DFT results

amorphous InGaZnO4 of low density (4.75 g/cm³), O atom (bonded to 1 In, 1 Ga and 1 Zn at 1.88 to 2.06 Å), defect-free, quenched sample 5; r²SCAN with semicore states (remark: such values missed their lab check; a learned potential made the glass); NQCC C_Q for ¹⁷O: 4.83 MHz